DFT results

formula & case & functional & remark & conduction band minimum below the vacuum level [eV] \\
\hline
B$_2$NSb & sheet & DFT-r2SCAN & - & 4.34 \\
platinum dioxide & sheet, constrained to the SnO$_2$ lattice & optB88-vdW & - & 6.07 \\
zinc chloride & sheet & vdW-DF-C09 & - & 3.04 \\
USbAsO$_6$ & sheet, isotropic in-plane strain of +3% & DFT-r2SCAN & doubtful & 4.39 \\
tin lead selenide (SnPbSe$_2$) & sheet, constrained to the SnHgSe$_2$ lattice & DFT-PBEsol & doubtful & 5.11 \\
PbFCl & sheet & DFT-HSE06 & - & 3.48 \\
WSSe & sheet & DFT-r2SCAN & doubtful & 4.18 \\
Pb2SSe & sheet, +0.8% biaxial strain in its plane & DFT-PBEsol & doubtful & 3.14 \\
arsenic triselenide & sheet, isotropic in-plane strain of -1.2% & rev-vdW-DF2 & - & 4.50 \\
yttrium iodide & sheet, constrained to the NpI$_3$ lattice & DFT-PBEsol & - & 3.81 \\
InSbSnTe$_4$ & sheet & MS2 & doubtful & 4.40 \\
ordered W$_{0.5}$Mo$_{0.5}$O$_3$ & sheet, isotropic in-plane strain of +0.8% & HSE12s & doubtful & 6.57 \\
ordered InSbS$_{0.5}$Te$_{2.5}$ & sheet & DFT-r2SCAN & - & 4.93 \\
CdSnSeTe & sheet, isotropic in-plane strain of -1% & DFT-PBEsol & doubtful & 4.50 \\
hafnium tin sulfide (HfSn$_2$S$_6$) & sheet, isotropic in-plane strain of +1.2% & HSE06@PBE & - & 5.37 \\
ordered Sn$_{0.5}$Ge$_{0.5}$SSe & sheet & DFT (LDA) & - & 5.89 \\
bismuth telluride & sheet & DFT-r2SCAN & - & 4.17 \\
Bi2Sb2STe5 & sheet & DFT-HSE06 & - & 4.25 \\
Zr₃TeSeS₄ & 2D sheet & rSCAN & - & 5.18 \\
indium monoselenide & sheet, uniaxially strained by +1.6% along a shortest lattice vector, transverse dimensions unchanged & DFT-r2SCAN & - & 4.38 \\
indium monotelluride & sheet & r²SCAN+D3(BJ) & - & 3.79 \\
silver fluoride & sheet, isotropic in-plane strain of +1% & AM05 & - & 5.82 \\
CoCrS$_2$Br$_2$ & sheet, uniaxially strained by +2% along a shortest lattice vector & DFT-PBEsol & - & 5.50 \\
Ge2SeTe & sheet, +3% uniaxial strain along a shortest lattice vector, other dimensions held & MS0 & doubtful & 3.73 \\
hafnium tin selenide (HfSn$_2$Se$_6$) & sheet, constrained to the HfSn$_2$S$_6$ lattice & r²SCAN+rVV10 & - & 5.30 \\
Hf$_3$S$_4$Se$_2$ & sheet & HSE06@PBE & - & 4.70 \\
ordered Sn$_{0.5}$Ge$_{0.5}$O$_2$ & sheet & vdW-DF-cx & - & 5.72 \\
zirconium disulfide & sheet & DFT-PBEsol & - & 5.35 \\
zirconia & sheet & DFT (LDA) & - & 3.66 \\
ordered Hf$_{0.25}$Zr$_{0.25}$Ti$_{0.5}$Se$_2$ & sheet, +1% in-plane uniaxial strain perpendicular to the shortest lattice vector, other dimensions fixed & N12-SX & - & 5.02 \\
VCl3 & sheet & LDA+U & - & 5.45 \\
HfSSe & sheet, constrained to the TaSSe lattice & DFT (LDA) & - & 5.83 \\